Calculated properties

DFT-HSE06 predicts that Mg<sub>In</sub>-Ti<sub>In</sub> in bixbyite In<sub>2</sub>O<sub>3</sub> (charge +1, spin 1/2, on the In site with 6 O at a mean 2.18 Å and the In site with 6 O at a mean 2.19 Å, about C1 symmetry, nucleus: In with 5 O at 2.10 to 2.20 Å, 2.63 Å from the atom with the most spin) (remark: a lower, rearranged state exists) has a quadrupole coupling eQVzz/h of ¹¹⁵In of 171 MHz, a field-gradient asymmetry η of 0.50, a net spin on the atom (in its Voronoi cell) of -0.002 electrons, a net s spin on the atom (in its PAW sphere) of -0.005 electrons, a net p spin on the atom (in its PAW sphere) of -0.004 electrons and a net d spin on the atom (in its PAW sphere) of 0.004 electrons.